According to DD-RSH-CAM, interstitial Au in Ta3N5 (space group Cmcm) (remark: this charge state isn't settled) has an Au–N nearest-neighbour bond length for charge +3 of 2.09 angstrom and an Au–N nearest-neighbour bond length for charge +1 of 2.11 angstrom.